First-principles data

## HfZrNbN2 (R3m)
BEEF-vdW results
calculated bandgap: 0.0 eV

## Li5HCl4 (I4/mmm)
PBEsol results
calculated bandgap: 4.6 eV

## monoclinic FeCoMn$_{4}$ (P2$_{1}$/m), in the FeCoNi$_{4}$ lattice
HSE06 results
calculated bandgap: 0.0 eV

## tetragonal MgPt$_{4}$PdSb (P4/mmm), (001) in-plane biaxial strain of +1.5%
HSEsol results
calculated bandgap: 0.0 eV

## 1T-PtS$_{2}$
HSE06+D3(BJ) results
calculated bandgap: 1.1 eV
expt.: band gap = 0.95 eV (layer-type structure)

## triclinic Cd$_{2}$SnGeAs$_{2}$Sb$_{2}$ (P1)
PBEsol results
calculated bandgap: 0.0 eV

## tetragonal CsBe$_{4}$As$_{3}$ (P4/mmm)
mBEEF results
calculated bandgap: 1.0 eV

## orthorhombic CdPb$_{2}$ZnO$_{4}$ (Imm2), P = 2.5 GPa
r²SCAN results
calculated bandgap: 1.8 eV